According to r2SCAN+rVV10, RbLiSnF6 (space group P-31c, #163) has a rigidity modulus of 13 GPa and a Young's modulus of elasticity of 35 GPa. According to HSEsol, Mg16Sn15SiAs16P16 (space group C2, #5) has a calculated fundamental gap including spin–orbit effects of 1.74 eV, a volumetric mass density of 3.97 g/cc and a decomposition energy ΔEd (compound minus competing phases) of 15 meV per atom.